Simulation summary

## RuFrF6 (R-3m)
r2SCAN results
energy offset of the next same-spin conduction band: 0.00 eV
ΔE to next VB (same spin): 0.00 eV

## SrCoF4 (I41/a)
r2SCAN+U results
energy offset of the next same-spin conduction band: 0.00 eV
hole DOS effective mass: 44 m_e
valence band effective density of states N$_{v}$ at room temperature: 7.4e+21 cm^-3
ΔE to next VB (same spin): 0.10 eV